First-principles data

crystal & symmetry & case & method & calculated band gap [eV] & measured \\
\hline
Be$_{3}$CS & P3m1 & - & HSE06@PBE & 2.25 & - \\
ZrMn$_{4}$Al$_{8}$ & I4/mmm & - & r²SCAN & 0.00 & - \\
TiAl$_{3}$N$_{4}$ & P-43m & - & LDA & 0.00 & - \\
Ta$_{5}$Al$_{2}$C$_{3}$ & R-3m & - & AM05 & 0.00 & - \\
HfSn2S6 & C2/m & at 3 GPa & HSE06@PBE & 1.01 & - \\
cubic SrSnO3 & Pm-3m & - & PBE0@PBE & 3.36 & SrSnO3 (Pnma): band gap 4.16 eV \\
Hf2CN & P4/mmm & -0.8% biaxial strain in the (001) plane & GGA-PBEsol & 0.00 & - \\
TaVS$_{5}$ & Pm & at 5 GPa & r²SCAN & 0.00 & - \\